DFT results

Compound & System & Method & Remark & Bader atomic charge q(Hf) in the core-hole final state, hole charge counted [e] \\
\hline
fluorinated m-HfO$_2$($\bar{1}$11) at a coverage of 18.3 F atoms nm⁻² & surface Hf atom (bonded to 3 O, 4 F and H; 2.2 Å below the adsorbate-free surface's top heavy atom) beside intact adsorbed SiH3(NiPr2), surface coverage 0.76 nm⁻² & r²SCAN on r²SCAN+rVV10 geometries & the surface is metastable, as it has a lower form; a bond of the surface opens; less sure, as electrons probably drifted into a level that the hole pulls down & 2.72 \\